O/Ti(0001) after exposure to 143 L of O2 at 400 K by r2SCAN (VASP) → adsorption energy of the last O atoms -4.74 eV, mean O adsorption energy -5.85 eV
atomic oxygen on an Ir monolayer on Ru/Ir(111) at a strain of +1% by BEEF-vdW (Quantum ESPRESSO, free layers: 2, k points: 12, layers: 4) → O adsorption energy at 1/4 ML -1.50 eV, change in work function at 1/4 ML 0.13 eV
Co Σ5(100) twist GB with interstitial F at site 3 and with N and B substituted at the loose and tight sites respectively by r2SCAN → segregation energy per defect -1.29 eV, boundary energy -0.78 J/m², excess volume 0.963 Å, specific resistance 1.217 fΩ m²
wide sample 6 of the Si/amorphous Ti0.50Si0.50 junction with Si replaced by P at site 24 of the film (coordination shell of 7 Ti and 2 Si) by r2SCAN → volume added by the dopant -1.82 Å³, energy left once the dopant is taken out 0.00064 eV, volume change left once the dopant is taken out, in size 0.026 Å³
O/Zn(1 ML)/Ru/Re(0001) (ε = +3%) by the mean of r2SCAN and BEEF-vdW → O adsorption energy at 1/4 ML -2.29 eV, upright O vibration at 1/4 ML 347 cm⁻¹, energy of swapping the top two layers under oxygen 0.69 eV/atom
Ru (21-30) grain boundary (structure 2) with C at interstitial site 1 by r2SCAN (our DFT code, on a learned potential's structure, grain ang: 15, mesh ang: 32, relaxed ang: 11) → segregation energy per defect -1.31 eV
pathway for Al(OH) insertion into the HOH2Si-SH bond by MP2 (PySCF) → binding energy of the complex 28.70 kJ/mol
atomic oxygen on a -1% strained Pt(111) surface by BEEF-vdW (Quantum ESPRESSO, free layers: 3, k points: 12, layers: 6) → O adsorption energy at 1/4 ML -0.94 eV
Al_Si defect coordinated to 3 Ti and 4 Si at site 2 in plane 1 of Si/a-Ti0.62Si0.38 junction sample 2 by r2SCAN → volume added by the dopant 2.98 Å³, energy left once the dopant is taken out 0.00070 eV, volume change left once the dopant is taken out, in size 0.19 Å³
P jump along the O-Si⁴⁺-O unit around site 34 (Si-O-Si bond angles of 155° and 145°) in model E of the Si(111)-SiO2 interface at a strain of +3.7% and a total charge of +1 by HSE06 (CP2K, on a learned potential's structure, auxiliary basis: admm-tz2p) → formation energy relative to the atom in crystalline Si and a host with the same charge 1.82 eV
a Σ3(111) grain boundary in Mo with its roomy atom taken out by r2SCAN → segregation energy per defect -3.01 eV, boundary energy 2.086 J/m², excess volume 0.274 Å, specific resistance 0.737 fΩ m²
O adsorbed on the Hf/Nb/Hf(0001) sandwich structure by HSE06 (our DFT code, free layers: 2, k points: 18, layers: 4) (remark: may be unconverged) → change in work function at 1/4 ML -0.24 eV
H3Si–OSiH3 by ωB97M-V (PySCF) → Si-O bond energy 5.493 eV
O/Ni(111) adsorption system by RPA (GPAW) → O adsorption energy at 1/4 ML -1.78 eV, O adsorption energy from 1/4 to 1/2 ML -0.89 eV
O* on the Pt(111)-supported Rh monolayer with -1.3% applied strain by HSE06 (our DFT code, free layers: 2, k points: 16, layers: 6) → O adsorption energy at 1/4 ML -2.67 eV, change in work function at 1/4 ML 0.92 eV
O diffusion via O-Si⁴⁺-O around site 80 in model D of amorphous SiO2 (Si-O-Si bond angles of 128° and 124°) by r2SCAN (VASP, on a learned potential's structure) → formation energy relative to the atom in crystalline Si 4.18 eV
B migration along Si²⁺–O–Si³⁺ at the Si(001)/SiO2 interface under -1.2% strain (model B, across site 19, Si–O–Si angle 148°) by HSE06 → formation energy relative to the atom in crystalline Si 3.11 eV, energy change in the hop 0.490 eV, migration barrier 1.60 eV
Si⁰–Sn–O diffusion pathway of P, with Sn substituted for Si²⁺, in Si(001)/SiO2 interface model A (entry 32: Si–Si distance 2.36 Å, Si–O–Si angle 142°) by HSE06 (CP2K, on relaxed structures, mesh: 1, relaxer: hse06) → formation energy relative to the atom in crystalline Si 0.26 eV
O/Rh(111) adsorption system by the mean of r2SCAN and BEEF-vdW → O adsorption energy at 1/4 ML -1.93 eV, O adsorption energy from 1/4 to 1/2 ML -1.57 eV, O adsorption energy from 1/2 to 1 ML -0.66 eV, change in work function at 1/4 ML 0.63 eV, upright O vibration at 1/4 ML 468 cm⁻¹, energy of swapping the top two layers under oxygen 0.00 eV/atom
S-decorated Cu Σ9(114) grain boundary (GB variant 2, interstitial site 2) by PET-MAD (a learned potential) → segregation energy per defect 0.16 eV, excess volume 0.743 Å
As for Si in the film (site 11, with 4 Ti and 3 Si as neighbours) at a contact of amorphous Ti0.50Si0.50 on Si, wide sample 5 by r2SCAN → volume added by the dopant 3.76 Å³, energy left once the dopant is taken out 0.00017 eV, volume change left once the dopant is taken out, in size 0.35 Å³
a Σ3(111) grain boundary in Mo with S in hole 2 by r2SCAN (our DFT code, on a learned potential's structure, mesh ang: 32) → segregation energy per defect -2.29 eV, boundary energy -0.0400 J/m²
Sb dopant occupying Si site 3 in the film of an a-Ti0.50(Si,Ge)0.50-on-Si0.5Ge0.5 contact (coordination 3 Ti + 1 Ge + 2 Si, sample 17) by r2SCAN → volume added by the dopant 0.451 Å³, energy left once the dopant is taken out 0.00031 eV, volume change left once the dopant is taken out, in size 0.39 Å³
O/Zr(0001) after exposure to 300 L of O2 at 600 K by the mean of r2SCAN and BEEF-vdW (remark: a bulk oxide is more stable) → adsorption energy of the last O atoms -4.82 eV, mean O adsorption energy -5.61 eV
boron dopant occupying silicon site 4 (surrounded by 3 Ti, 1 Ge and 2 Si) in the film of an a-Ti0.50(Si,Ge)0.50-on-Si0.5Ge0.5 contact (wide sample 9) by HSE06 with spin–orbit coupling → segregation energy from the bulk -0.44 eV, shift of the electron barrier 0.048 eV
Σ3(112) W grain boundary co-doped with H at interstitial position 1 and Si on the large-volume W site (3-fold cell) by r2SCAN → segregation energy per defect -0.31 eV, boundary energy 0.57 J/m², excess volume 0.493 Å, specific resistance 1.275 fΩ m²
sample 4 of the junction between amorphous Hf0.50Si0.50 and the underlying Si with one S atom in an interstice of the film (site 3, coordination shell of 1 Hf and 5 Si) by r2SCAN (VASP, relaxed, force limit: 0.01, spin orbit: False) → segregation energy from the bulk -2.24 eV, shift of the electron barrier -0.111 eV, volume added by the dopant 10.2 Å³
elimination of COF2 from F2(H3SiO)Si-OCF3 by CCSD(T) at the basis limit → barrier 1.473 eV, reaction energy -0.155 eV
Σ9(221) GB in copper with S (site 1) and C (site 3) interstitials, a vacancy at the large-volume site and S substituted at the small-volume site by LDA (CP2K, on a learned potential's structure, mesh ang: 28, transmission mesh ang: 130) → specific resistance 1.770 fΩ m²
pathway for InCl insertion into the H3Si-PH2 bond by CCSD(T) (PySCF, basis: cc-pV(T+d)Z) → reaction energy 12.68 kJ/mol
O* on -4%-strained Ni/Ni/Cu(111) by the mean of r2SCAN and BEEF-vdW → O adsorption energy at 1/4 ML -2.35 eV, change in work function at 1/4 ML 0.99 eV, energy of swapping the top two layers under oxygen 0.00 eV/atom
Sn-for-Ge substitution at plane 3, site 1 (4-fold coordinated by Ge) in a-Ti0.50Ge0.50-on-Ge contact sample 2 by r2SCAN → volume added by the dopant 6.31 Å³, energy left once the dopant is taken out 0.00041 eV, volume change left once the dopant is taken out, in size 0.20 Å³